{"compound": "KSnO(PO4)", "space_group": "Pna21", "method": "r2SCAN with HSE06 band edges", "remark": "only lower bounds", "n-type pinning energy below the conduction band minimum [eV]": 0.43}
{"compound": "Ba₃Bi₂(PO₄)₄", "space_group": "No. 15", "method": "r2SCAN with HSE06 band edges", "remark": "only lower bounds", "n-type pinning energy below the conduction band minimum [eV]": 1.59}
{"compound": "ScIn(BO3)2", "space_group": "R-3", "method": "r2SCAN with HSE06 band edges", "n-type pinning energy below the conduction band minimum [eV]": 0.91}
{"compound": "C6H7BrO3", "space_group": "P212121", "method": "r2SCAN+rVV10 with HSE06 band edges", "n-type pinning energy below the conduction band minimum [eV]": 2.97}
{"compound": "BaAg₂S₂", "space_group": "No. 164", "method": "r2SCAN with HSE06 band edges", "n-type pinning energy below the conduction band minimum [eV]": 0.61}
{"compound": "C14H13N5O5", "space_group": "P-1", "method": "r2SCAN+rVV10 with HSE06 band edges", "n-type pinning energy below the conduction band minimum [eV]": 0.90}
{"compound": "Ba₂AsSe₃Br", "space_group": "No. 62", "method": "r2SCAN+rVV10 with HSE06 band edges", "n-type pinning energy below the conduction band minimum [eV]": 1.24}
{"compound": "orthorhombic SrZrO₃", "space_group": "No. 62", "method": "r2SCAN with HSE06 band edges", "n-type pinning energy below the conduction band minimum [eV]": -0.36}